First-principles data

We ran r2SCAN on HSE06 geometries on substitutional gold on the tin site in rutile tin dioxide (charge 0, spin 1/2, about C2h symmetry, nucleus: O with 2 Sn at 2.01 to 2.02 Å and 1 Au at 2.20 Å, 2.2 Å from the atom with the most spin, mean of 2 alike) and found that its oxygen-17 quadrupole coupling constant (QCC) is 7.53 MHz and its Voronoi spin population of the atom is 0.213 electrons.
We ran rev-vdW-DF2//r2SCAN+rVV10 on the ligand transfer F* + SiCl4 → Cl* + SiFCl3, which hands Cl to a top Al atom (originally bonded to 3 O and 3 F; already with 2 Cl in place of as many F) on fluorinated alpha-Al2O3(0001), 15.3 F/nm² (1.37 nm² cell) (remark: not checked against measurements; a state may be metastable) and found that its ΔE (separated reactants → separated products, most stable surface structure found) is 0.87 eV.
When substitutional sulfur neighboring substitutional boron in cubic diamond (carbon) (in its lowest form at each charge) is calculated with r²SCAN, the P_min (q = 0), lowest principal value of the elastic dipole tensor Pij (P > 0 for expansion) is 21.1 eV, the second-largest principal component of the elastic dipole tensor for charge state 0 (positive if the defect expands the lattice) is 27.5 eV and the elastic dipole tensor, max. principal value (q = 0, > 0 for expansion) is 32.9 eV.
When an interstitial hydrogen atom neighboring substitutional lanthanum on the zirconium site in m-zirconia (charge -1, spin 1/2, about C1 symmetry, nucleus: H with 1 O at 0.98 Å and 2 Zr at 2.37 to 2.49 Å, part of the defect, 2.37 Å from the atom with the most spin) is calculated with HSE06 (remark: this charge is never the stable one), the A_iso(¹H) is 22.4 MHz, the T(¹H) (A∥ = A_iso + 2T) is 2.60 MHz, the Voronoi spin population of the atom is 0.018 electrons and the site-projected net spin of s character (PAW sphere) is 0.005 electrons.
When the gas-phase oxidative addition Ir(EtCp)(CO) + SiH4 → IrH(EtCp)(SiH3)(CO) is calculated with PW6B95-D3(BJ)//ωB97X-D3(BJ) (remark: the same calculation in ωB97M-V missed its lab check on activation energies; strong spin-orbit coupling is left out), the TS enthalpy relative to isolated reactants (triplet surface, T = 298 K) is 3.3 kJ mol⁻¹.
When a free-standing [110] NW (diameter 0.56 nm) of osmium monosilicide (Pm-3m) (8 atoms per repeat, as Os4Si4, 300 K, current along the wire) is calculated with RPBE on rescaled r2SCAN geometries (remark: not checked against measurements), the ballistic conductance is 2.63 G₀, the ballistic electrical conductance divided by cross-section area is 0.816 ×10¹⁵ S/m², the ballistic conductance per area normalized to the bulk value is 1.70, the conductivity relative to bulk at the same constant relaxation time is 0.728 and the majority-spin ballistic conductance fraction G_maj/(G_maj + G_min) is 41 %.
We ran DD-PBE0 on HSE06 geometries on an interstitial hydrogen atom neighboring substitutional magnesium on the boron site in h-boron nitride (P6_3/mmc) (at the measured lattice, charge -1, spin 1/2, about Cs symmetry, nucleus: N with 3 B at 1.43 to 1.48 Å, 1.48 Å from the atom with the most spin, mean of 2 alike) (remark: this charge is never the stable one) and found that its ¹⁴N isotropic hyperfine coupling constant is 10.2 MHz, its ¹⁴N anisotropic hyperfine constant b (A∥ = a + 2b) is 1.96 MHz, its CQ(¹⁴N) is -0.50 MHz and its Voronoi spin population of the atom is 0.046 electrons.
We ran rev-vdW-DF2 with spin-orbit coupling on a SnSSe (Se-Sn-S from the bottom) on GaSe bilayer in AbbA CaB stacking (sites lettered from the bottom, anions in capitals, strained to a common lattice) (remark: not checked against measurements) and found that its VBM relative to the vacuum level above (at 0.21 of the way from Γ to K) is -6.220 eV, its layer-projected weight of the valence band maximum (VBM) on layer 1 from the bottom is 84 %, its layer-projected weight of the valence band maximum (VBM) on layer 2 from the bottom is 16 %, its E_CBM at M w.r.t. the vacuum above the top surface is -5.700 eV, its layer 1 contribution to the CBM (layers counted from the bottom) is 2 % and its layer 2 contribution to the CBM (layers counted from the bottom) is 98 %.
We ran HSE06 on r2SCAN geometries on Si-site Ru impurity at the 90-degree Shockley partial dislocation in silicon (Fd-3m) (Burgers vector 1/6⟨112⟩, line along ⟨110⟩, glide plane (111), core structure: glide set, with the single-period reconstruction, one defect per 15.4 Å of line) (remark: not checked against measurements) and found that its ground-state charge of the core-segregated defect with EF at the middle of the band gap is 0.00 e, its most stable charge state in the bulk with the Fermi level at mid-gap is 0.00 e, its ε(0/-1) − E_VBM,bulk at the core is 0.59 eV and its ε(-1/-2) − E_VBM,bulk at the core is 0.91 eV.
When a free-standing (101) film of 6 cation layers cut from tetragonal (P42/nmc) HfO2 (indexed on a 3.6 × 3.6 × 5.2 Å cell, with 2 H2O taken up on each face, doped with 1 Al for Hf and 1 interstitial H per 45 Å² cell, dopants in the outermost cation layer at the face with the lower vacuum level before doping) is calculated with PBEsol on r2SCAN+rVV10 geometries (remark: not checked against measurements; the doped film is only metastable), the reaction energy for Al doping that consumes corundum and H2O and yields monoclinic HfO2 is -0.371 eV per Al.
When an O atom (bonded to 3 In and 1 Zn at 2.07 to 2.26 Å) in non-crystalline In-Zn oxide of metal composition In:Zn = 1:3 (defect-free, quenched sample 6) is calculated with HSE06 on r2SCAN geometries (remark: such values missed their lab check; a learned potential made the glass), the ¹⁷O C_Q is -2.48 MHz.
We ran HSE06 on substitutional sulfur on the oxygen site in alpha-quartz germanium dioxide (charge +1, spin 1/2, about C1 symmetry, nucleus: O with 2 Ge at 1.73 to 1.75 Å, 3.02 Å from the atom with the most spin) (remark: a lower, rearranged state exists) and found that its principal component of A(¹⁷O) with the smallest absolute value is 0.31 MHz, its ¹⁷O HFC principal value Aii (second largest in magnitude) is 0.72 MHz, its ¹⁷O A-tensor eigenvalue of largest magnitude is -15.5 MHz and its core-polarization contribution to the ¹⁷O isotropic hyperfine coupling constant is 4.15 MHz.
When a sulfur adatom on molybdenum (211) is calculated with r2SCAN+rVV10 (remark: not checked against measurements; the slab's magnetism may be an artefact), the energy of adsorption from the free atom (negative for stable adsorption) is -6.233 eV.
When the reaction Ni(CH2CHCH2)Cp(g) + 3 Al(CH3)3(g) → NiAl(s) + Al(CH3)2Cp(g) + Al(CH2CHCH2)(CH3)2(g) + 5 CH3(g) is calculated with CCSD(T) with measured sublimation enthalpies and rev-vdW-DF2's formation energy of the solid, the change in enthalpy on reaction, ΔH, at 298 K is 6.87 eV.
When the band of the Hf-N stretch of N bonded to two C and Hf (mixed with the skeletal bend at N bonded to two C and Hf; one mode per cell) at the reacting site after the step N-Hf(NH2)(NMe2)2* + NH3 → N-Hf(NH2)2(NMe2)* + HNMe2 (earlier: Hf(NMe2)4 binds at N-H and loses NMe2 as HNMe2, then NH3 replaces the grafted group's NMe2 with NH2, releasing HNMe2) on (0001)-oriented β-Si3N4 with 6.0 NH2 and 6.0 NH surface species per nm² (1.5 nm² cell) is calculated with r2SCAN+rVV10 (remark: the product may have lower forms), the avg. bond length (stretching bonds) is 2.064 Å and the k∥ (Cartesian, interatomic, along the bond) is 14.7 eV/Å².
We ran PBEsol on HSE06 geometries on substitutional yttrium on the aluminum site neighboring substitutional yttrium on the aluminum site in aluminum nitride (charge -1, spin 1/2, about Cs symmetry, nucleus: Al with 4 N at 1.79 to 1.92 Å, 3.28 Å from the atom with the most spin) (remark: the sign means little, as η is near 1) and found that its ²⁷Al quadrupolar coupling constant is 4.44 MHz.
We ran PBEsol + non-self-consistent spin-orbit coupling on rescaled r2SCAN geometries on an unsupported 1.17-nm-thick nanosheet with (111) faces, made of hafnium nitride (Fm-3m) (9 atomic layers, both faces Hf-terminated) (remark: functionals differ widely on its moments) and found that its Fermi-level DOS per atom is 0.764 states/(eV atom).
When Au on Sb's site in rhombohedral Sb2Te3 (R-3m) is calculated with r2SCAN+rVV10 with HSE06 band edges (remark: a further charge may be stable; this method missed its lab check), the most positive stable charge is -1 e and the minimum stable charge state is -2 e.
When substitutional zirconium on the yttrium site neighboring substitutional calcium on the yttrium site in cubic yttrium oxide (in its lowest form at each charge) is calculated with HSE06 (remark: the supercell may bias an open shell's anisotropy; not checked against measurements), the minimum dE_f/dε over defect orientations for biaxial tensile strain in the (001) plane, q = -1, EF at the VBM is 10 meV/%, the maximum dE_f/dε over defect orientations for biaxial tensile strain in the (001) plane, q = -1, EF at the VBM is 37 meV/%, the dE_f/dε for uniaxial stress ∥ [110] (ε > 0 in tension, q = -1, EF = E_VBM, min. over orientations) is -12 meV/% and the formation energy change per unit tensile strain under [110] uniaxial stress, highest value over orientations, q = -1, EF at the valence band maximum is 29 meV/%.
We ran PBEsol on adsorbed Zn cluster of size n = 4 on Ti(0001) (lowest flat-lying form) (remark: the program warned about an electronic state; the slab's magnetism may be an artefact) and found that its shortest Zn-Zn distance in the cluster is 2.64 Å, its min. distance to a surface titanium atom is 2.52 Å, its Hirshfeld net spin population N↑ − N↓ of the cluster is 0.0 μ_B and its energy to detach the cluster from the support with its shape held frozen (positive if bound) is 7.34 eV.
We ran r2SCAN on HSE06 geometries on a gallium-site vacancy neighboring substitutional oxygen on the phosphorus site in gallium phosphide (charge -1, spin 1/2, about C1 symmetry, nucleus: P with 4 Ga at 2.36 to 2.41 Å, 3.97 Å from the atom with the most spin) and found that its Voronoi spin population of the atom is 0.041 electrons.
We ran r²SCAN on Sn on Si's site at the C core of the Frank partial of vacancy type in SiC (P63mc) (4H polytype, Burgers vector 1/4[0001], line along ⟨11-20⟩, fault plane (0001), lowest core structure found, one defect per 12.3 Å of line) and found that its shortest interatomic distance from Sn in the bulk crystal (charge state 0) is 2.09 Å, its Lowdin charge of Sn, bulk defect in charge state 0 is 1.09 e and its defect-induced volume change upon relaxation in the bulk, charge 0 is 9.6 Å^3.
We ran LDA on perovskite SrTiO3:Ba,Zr (2 Ba_Sr + 2 Zr_Ti per 8 f.u.) (one quasi-random cell, stress-free, space group Cc, pseudocubic axes a ≤ b ≤ c, single domain at 0 K and fixed strain) (remark: the same calculation in r2SCAN+rVV10 missed its lab check; the cell is polar, so this may be a frozen ferroelectric's response; omits the quantum motion that keeps real SrTiO3 non-polar) and found that its avg. static dielectric constant κ is 83.0, its total (electronic + ionic) dielectric constant along a is 97.3, its εb(0) is 97.3 and its static dielectric constant along c is 54.4.
We ran r²SCAN on Zn on Ta's site in amorphous Ni50Ta50 (mean over sites) (remark: not checked against measurements; a learned potential made the glass; only 2 sites gave a value; sites were chosen for an easy hop of the host's atom) and found that its E_bind to an adjacent Ta vacancy (> 0 for attraction) is -0.11 eV and its barrier to jump into a neighbouring Ta vacancy is 0.25 eV.
We ran LDA on rock salt-type AlN:Sr,Hf (4.17% Sr, 4.17% Hf, relative to all cations) (stress-free, one quasi-random Al44Sr2Hf2N48 cell) (remark: not checked against measurements) and found that its cell parameter a is 4.102 Å.
When the elementary step cyclo[CCH2CH2CHCHCH2CH2CH]* → cyclo[CCCH2CH2CHCHCH2CH2]* + H* on the Ir(100) surface is calculated with rev-vdW-DF2, the C–H distance in the transition state, breaking bond is 1.45 Å, the magnitude of the TS imaginary frequency with the slab atoms held fixed is 736 cm⁻¹, the Q_ads^TS (Bader, net) is -0.33 e and the zero-point energy correction to the forward activation energy is -0.11 eV.
When the SiH2Cl2* → SiH2Cl* + Cl* step on Si-terminated NiSi2(111) at a PF3 precoverage of 1.7 nm⁻² (1.15 nm² cell) is calculated with r2SCAN+rVV10//rev-vdW-DF2 (remark: not checked against measurements; an adsorbed state may be short-lived), the reaction energy with each species adsorbed separately is -1.17 eV.
We ran B3LYP-D4/C-PCM on the aqueous-phase oxidation of SiH2(GeH3)-GeH3 (a cluster representing SiGe) at the Si-Ge bond by the HO2⁻ ion (4 further explicit waters, etchant at 1 mol/L, multistep oxidation) (remark: this method missed its lab check; ωB97M-V's barriers for Ge and SiGe are far above those from measured etch rates) and found that its rise in G at 25 °C evaluated between the same two points as the ωB97M-V barrier is 55.4 kJ mol⁻¹.
We ran r2SCAN with half a core hole on an O atom (neighbours Ga at 1.79 Å (which has 4 O), Ga at 1.83 Å (4 O), Zn at 1.96 Å (4 O)) in amorphous Ga-Zn oxide (Ga:Zn = 2:1) (defect-free, quenched sample 4, 1 eV broadening, energy scale calibrated to ZnO's measured peak) (remark: such values missed their lab check; a learned potential made the glass) and found that its oxygen K-edge photoabsorption onset (defined by σ reaching 0.25 Mb) is 533.20 eV, its centre of gravity of the oxygen K-edge X-ray absorption spectrum over 528–548 eV is 539.45 eV, its O K-edge XANES peak energy (peak 1 of 2) is 537.3 eV and its O K-edge absorption peak energy (2nd of 2 peaks) is 542.8 eV.
We ran PBEsol on random substitution of tungsten by germanium in tungsten (Im-3m) (6.0 per 100 lattice sites) and found that its shortest Ge–Ge distance is 2.81 Å, its minimum interatomic distance r_min for Ge-W pairs is 2.65 Å and its shortest W–W distance is 2.65 Å.
When the NH3* → NH2* + H* step on ruthenium(10-15) carrying 1.2 preadsorbed 1,3-cyclohexadiene (chd) molecules per nm² (1.69 nm² cell, chd: 1,3-cyclohexadiene) is calculated with rev-vdW-DF2 (remark: this method missed its lab check on clean surfaces' barriers; any barrier to entering the layer is left out), the transition-state energy referenced to the vapor-phase reactant is -0.17 eV.
We ran PBEsol ΔSCF on r2SCAN+rVV10 geometries on a Si atom (in C3H9Si; bonded to 3 C, and to Ge of the surface) of the adsorbed product of the step Ge-H* + SiMe3(NMe2) → Ge-SiMe3* + HNMe2 on H-capped Ge(111) with H bonded 1:1 to the top-layer Ge atoms (coverage 0.80 per nm²) (remark: its lab check passed, but had no case like this; the product may have lower forms) and found that its Si 2p3/2 binding energy (referenced to the vacuum level of the adsorbate-free surface, calibrated to one measured line) is 104.58 eV.